DFT results

Si(100)-(2×1):H (one H on each dimer atom) with 5.1 H per nm² replaced by Br, removal of one surface atom as SiBr4(g), 1.18 nm² cell / r2SCAN+rVV10 (remark: not checked against measurements; an upper bound) / E_removal (easiest site found, any ligands from the surface) 6.41 eV